When NbSi (space group No. 62) is calculated with WC (remark: doubtful: it includes the strain energy of another functional's geometry), the E − E(Cmcm) is 16.19 meV atom⁻¹.

We ran HSE06 hybrid DFT on alpha-ZrSi (space group No. 62) (remark: doubtful: it includes the strain energy of another functional's geometry) and found that its E − E(Cmcm) is -3.68 meV atom⁻¹.

We ran r2SCAN+rVV10 on MgMoO₄ (space group No. 15) and found that its E − E(Cmcm) is 21.81 meV atom⁻¹.